{"formula": "indium zinc oxide (amorphous, 1 In per 5 Zn)", "case": "Zn atom (bonded to 3 O; 3.05 Å from the defect) at an O vacancy (charge 0; the missing O was bonded to 1 In and 3 Zn; nearest metals Zn at 1.7 Å, Zn at 1.9 Å, Zn at 2.0 Å, In at 2.6 Å and Zn at 3.1 Å)", "xc": "LAK on r²SCAN geometries", "remark": "such values missed their lab check; a learned potential made the glass; it may ionize in a larger cell", "C_Q (e²qQ/h) of ⁶⁷Zn [MHz]": 50.4}
{"formula": "amorphous Ga-Zn oxide (Ga:Zn = 5:1)", "case": "Zn atom (bonded to 5 O at 1.95 to 2.33 Å), defect-free, quenched sample 4", "xc": "r²SCAN with semicore states", "remark": "such values missed their lab check; a learned potential made the glass; the sign means little, as η is near 1", "C_Q (e²qQ/h) of ⁶⁷Zn [MHz]": -14.1}